Cd2SbAs3 (C2)
functional: r2SCAN+rVV10
total magnetic moment per atom: 0.00 μB per atom

AlSbTe (Pnma)
functional: r2SCAN+rVV10
total magnetic moment per atom: 0.00 μB per atom

Ti3ON (R-3)
functional: r2SCAN
total magnetic moment per atom: 0.00 μB per atom

Ni2Be3B (nickel beryllium boride) (R-3m)
functional: r2SCAN
total magnetic moment per atom: 0.00 μB per atom

LaYB6H24 (Fm-3)
functional: r2SCAN
total magnetic moment per atom: 0.00 μB per atom

WURb2Sb2O12 (P2)
functional: r2SCAN
total magnetic moment per atom: 0.00 μB per atom

Gd2ReMnB4 (P21/m)
functional: r2SCAN
total magnetic moment per atom: 1.40 μB per atom

HfPd2Ag3 intermetallic (P4/nmm)
functional: r2SCAN
total magnetic moment per atom: 0.00 μB per atom

ZnCdSiS4 (I-4)
functional: r2SCAN
total magnetic moment per atom: 0.00 μB per atom

Ge5AsTe4 (I4/mmm)
functional: r2SCAN+rVV10
total magnetic moment per atom: 0.00 μB per atom

Ge2As2Te5 (P-3m1)
functional: rev-vdW-DF2
total magnetic moment per atom: 0.00 μB per atom

gallium(I) oxide (Ga2O) (P-3m1)
functional: r2SCAN
total magnetic moment per atom: 0.00 μB per atom

Tl2InAlTe4 (thallium indium aluminum telluride) (P4/nbm)
functional: r2SCAN+rVV10
total magnetic moment per atom: 0.00 μB per atom

Cs3MgTiBr9 (cesium magnesium titanium bromide) (P6_322)
functional: r2SCAN
total magnetic moment per atom: 0.00 μB per atom

Mo2Te3Se (Pm)
functional: r2SCAN+rVV10
total magnetic moment per atom: 0.00 μB per atom

GaGeAs (P4_12_12)
functional: r2SCANh
total magnetic moment per atom: 0.00 μB per atom